Computed values

## Ir(111), with a quarter layer of O in fcc hollows (2×2), F atom (bonded to Ir of the surface; one of 2 alike) of reacted SF4 (split into F2OS (with O from the slab, on Ir) and 2 × F (on Ir)), coverage 0.98 per nm²
r2SCAN ΔSCF on r2SCAN+rVV10 geometries results
remark: its lab check passed, but had no case like this; other products may be lower
F 1s binding energy (referenced to the Fermi level, calibrated to one measured line): 681.84 eV

## clean monoclinic ZrO2(-111) slab, F atom (bonded to Zr of the surface) of reacted hexafluorobutadiene (split into C4F4 (on O and Zr) and 2 × F (on Zr)), areal coverage of 0.75 per square nanometer
HSE06 ΔSCF on r2SCAN+rVV10 geometries results
remark: its lab check passed, but had no case like this; other products may be lower
F 1s binding energy (referenced to the vacuum level of the adsorbate-free surface, calibrated to one measured line): 688.72 eV

## fluorinated m-HfO2(-111) slab with 18.3 F atoms per nm² of surface, surface F atom (bonded to Hf, and to Al of the adsorbate; 0.4 Å below the adsorbate-free surface's top heavy atom) beside reacted AlMe3 (split into CH3Al (on F) and C2H6 (with no bond to the surface)), areal coverage of 0.76 per square nanometer
r2SCAN ΔSCF on r2SCAN+rVV10 geometries results
remark: its lab check passed, but had no case like this; the surface is metastable, as it has a lower form; other products may be lower; less sure, as electrons probably drifted into a level that the hole pulls down
F 1s binding energy (referenced to the vacuum level of the adsorbate-free surface, calibrated to one measured line): 693.31 eV

## bare CoSi2(111), ending in a Si-Co-Si trilayer, F atom (bonded to Si of the surface) of reacted hexafluorobutadiene (split into C4F5 (on Co and Si) and F (on Si)), coverage 0.91 per nm²
RPBE ΔSCF on r2SCAN+rVV10 geometries results
remark: its lab check passed, but had no case like this; other products may be lower
F 1s binding energy (referenced to the Fermi level, calibrated to one measured line): 684.50 eV

## fluorinated α-Al2O3(0001), with 5.1 terminal F and 5.1 bridging F per nm², surface F atom (bonded to Al; level with the surface's top heavy atom; one of 7 alike)
HSE06 ΔSCF on r2SCAN+rVV10 geometries results
remark: its lab check passed, but had no case like this
F 1s XPS binding energy on the vacuum scale with single-line experimental calibration: 692.62 eV

## adsorbate-free Mo(110), F atom (bonded to 3 Mo of the surface; one of 2 alike) of reacted XeF2 (split into Xe (on Mo) and 2 × F (on Mo)), areal coverage of 0.89 per square nanometer
PBEsol ΔSCF on r2SCAN+rVV10 geometries results
remark: its lab check passed, but had no case like this; other products may be lower
F 1s binding energy (referenced to the Fermi level, calibrated to one measured line): 684.76 eV

## clean TiN(100) slab, F atom (bonded to Ti of the surface; one of 3 alike) of reacted ClF3 (split into Cl (on Ti) and 3 × F (on Ti)), areal coverage of 0.86 per square nanometer
r2SCAN ΔSCF on r2SCAN+rVV10 geometries results
remark: its lab check passed, but had no case like this; other products may be lower
F 1s binding energy (referenced to the Fermi level, calibrated to one measured line): 683.93 eV

## hydroxylated (111)-oriented MgO slab with 13.1 bridged OH groups per nm², F atom (bonded to 3 Mg of the surface; accepting an H bond from O) of reacted HF (split into F (on Mg) and H2O (with OH from the slab, with no bond to the surface)), areal coverage of 1.09 per square nanometer
HSE06 ΔSCF on r2SCAN+rVV10 geometries results
remark: its lab check passed, but had no case like this; other products may be lower
F 1s binding energy (referenced to the vacuum level of the adsorbate-free surface, calibrated to one measured line): 688.01 eV

## amorphous SiO2 bearing 4.1 OH groups per square nanometer, F atom (bonded to Ti; accepting an H bond from O; one of 4 alike) of intact adsorbed TiF4, areal coverage of 0.69 per square nanometer
HSE06 ΔSCF on r2SCAN+rVV10 geometries results
remark: its lab check passed, but had no case like this; one small patch, and a learned potential made the glass; the surface is metastable, as it has a lower form
F 1s binding energy (referenced to the vacuum level of the adsorbate-free surface, calibrated to one measured line): 690.49 eV

## NH2-terminated AlN(0001) with NH3 replacing NH2 on one in four of the top Al atoms, F atom (in C5HF6O2, which has no bond to the surface; bonded to C; one of 6 alike) of reacted hexafluoroacetylacetone (enol) (split into C5HF6O2 (with no bond to the surface) and H (on N)), areal coverage of 1.00 per square nanometer
HSE06 ΔSCF on r2SCAN+rVV10 geometries results
remark: its lab check passed, but had no case like this; the slab has an unscreened polarization field; the slab's own field lowers the top's lines by roughly 0.55 eV against the substrate's; other products may be lower
F 1s binding energy (referenced to the vacuum level of the adsorbate-free surface, calibrated to one measured line): 691.88 eV

## bare Cu(111), F atom (bonded to 3 Cu of the surface; one of 2 alike) of reacted XeF2 (split into Xe (with no bond to the surface) and 2 × F (on Cu)), coverage 1.14 per nm²
PBEsol ΔSCF on r2SCAN+rVV10 geometries results
remark: its lab check passed, but had no case like this; other products may be lower
F 1s binding energy (referenced to the Fermi level, calibrated to one measured line): 683.15 eV

## adsorbate-free W(110), F atom (bonded to 2 W of the surface) of reacted SiF4 (split into F3Si (on W) and F (on W)), areal coverage of 0.88 per square nanometer
PBEsol ΔSCF on r2SCAN+rVV10 geometries results
remark: its lab check passed, but had no case like this; other products may be lower
F 1s binding energy (referenced to the Fermi level, calibrated to one measured line): 684.32 eV

## bare TiSi2 (001) substrate (C54 phase), F atom (bonded to Si and Ti of the surface) of reacted WF6 (split into F4W (on Si and Ti), F (on Si and Ti) and F (on Ti)), areal coverage of 0.64 per square nanometer
PBEsol ΔSCF on r2SCAN+rVV10 geometries results
remark: its lab check passed, but had no case like this; the thin slab distorts; the surface is metastable, as it has a lower form; other products may be lower
F 1s binding energy (referenced to the Fermi level, calibrated to one measured line): 685.82 eV

## β-Si3N4(0001) (6.0 NH2/nm², 6.0 NH/nm²), F atom (bonded to Ti; accepting an H bond from N; one of 2 alike) of intact adsorbed TiF4, areal coverage of 0.67 per square nanometer
PBEsol ΔSCF on r2SCAN+rVV10 geometries results
remark: its lab check passed, but had no case like this
F 1s binding energy (referenced to the vacuum level of the adsorbate-free surface, calibrated to one measured line): 689.19 eV

## bare Si(100), with buckled dimers (p(2×2)), F atom (bonded to Si of the surface) of reacted BF3 (split into BF2 (on Si) and F (on Si)), coverage 0.85 per nm²
HSE06 ΔSCF on r2SCAN+rVV10 geometries results
remark: its lab check passed, but had no case like this; other products may be lower
F 1s binding energy (referenced to the vacuum level of the adsorbate-free surface, calibrated to one measured line): 690.51 eV

## amorphous InGaZnO4 with 6.9 OH per nm², F atom (in F4HOW; bonded to W; accepting an H bond from O; one of 4 alike) of the adsorbed product of the step O-WF5* + H2O → O-WF4(OH)* + HF (earlier: WF6 binds at O-H and loses F as HF), coverage 0.86 per nm²
PBEsol ΔSCF on r2SCAN+rVV10 geometries results
remark: its lab check passed, but had no case like this; one small patch, and a learned potential made the glass; the surface is metastable, as it has a lower form; the product may have lower forms
F 1s binding energy (referenced to the vacuum level of the adsorbate-free surface, calibrated to one measured line): 689.83 eV

## adsorbate-free Ru(0001), F atom (bonded to 3 Ru of the surface; one of 3 alike) of reacted SF6 (split into F3S (on Ru) and 3 × F (on Ru)), areal coverage of 0.99 per square nanometer
PBEsol ΔSCF on r2SCAN+rVV10 geometries results
remark: its lab check passed, but had no case like this; other products may be lower
F 1s binding energy (referenced to the Fermi level, calibrated to one measured line): 683.28 eV

## bare RuAl(110), F atom (bonded to Al and Ru of the surface; one of 2 alike) of reacted NF3 (split into N (on Al and Ru) and 3 × F (on Al and Ru)), coverage 1.00 per nm²
r2SCAN ΔSCF on r2SCAN+rVV10 geometries results
remark: its lab check passed, but had no case like this; other products may be lower
F 1s binding energy (referenced to the Fermi level, calibrated to one measured line): 684.06 eV

## bare NiSi (010) substrate (Pnma axes, b < a, c), F atom (in CF; bonded to C) of reacted CF2 (split into CF (on Ni and Si) and F (on Si)), areal coverage of 0.89 per square nanometer
PBEsol ΔSCF on r2SCAN+rVV10 geometries results
remark: its lab check passed, but had no case like this; the thin slab distorts; the surface is metastable, as it has a lower form; other products may be lower
F 1s binding energy (referenced to the Fermi level, calibrated to one measured line): 685.19 eV

## fluorinated wurtzite ZnO(0001), with 5.6 bridging F per nm², surface F atom (bonded to 3 Zn; level with the surface's top heavy atom; one of 6 alike)
HSE06 ΔSCF on r2SCAN+rVV10 geometries results
remark: its lab check passed, but had no case like this; the slab has an unscreened polarization field
F 1s XPS binding energy on the vacuum scale with single-line experimental calibration: 689.35 eV